compound  space group  method  permittivity at 633 nm (ε1)  permittivity at 633 nm (ε2)
Al3AuLa  I4mm, #107  r²SCAN  -3.8  25